{"formula": "brucite MgH₂O₂", "xc": "DFT (LDA)", "lowest zone-center optical phonon frequency (negative if imaginary) [cm⁻¹]": 295.4}